Computed values

| formula | symmetry | functional | mean Bader atomic volume of barium [Å³] | mean Bader atomic volume of magnesium [Å³] | mean Bader atomic volume of gallium [Å³] |
|---|---|---|---|---|---|
| Ba-Mg-Ga compound BaMg$_{3}$Ga$_{2}$ | Immm | r2SCAN meta-GGA | 30.2 | 8.8 | 45.6 |